Simulation summary

carbon (Fd-3m), Be–vacancy defect pair (Be_C–V_C), charge -1, spin 1/2, about Cs symmetry, nucleus: C with 3 C at 1.50 to 1.51 Å, with the most spin by DD-PBE0 on HSE06 geometries -> ¹³C Fermi contact term a 217 MHz, ¹³C anisotropic hyperfine parameter b (A∥ = a + 2b) 56.5 MHz, net unpaired spin inside the atomic Voronoi polyhedron 0.520 electrons
4H-carborundum, Re at the Si position (Re_Si), 4H polytype, charge +1, spin 1, on the quasi-cubic site of Si, about C3v symmetry, nucleus: C with 4 Si at 1.88 Å, 4.82 Å from the atom with the most spin, mean of 3 alike by HSE06 hybrid DFT -> ¹³C Fermi contact term a 1.48 MHz, ¹³C anisotropic hyperfine parameter b (A∥ = a + 2b) 0.40 MHz, net unpaired spin inside the atomic Voronoi polyhedron 0.005 electrons, net p-electron spin within the atom's projector augmented-wave sphere 0.003 electrons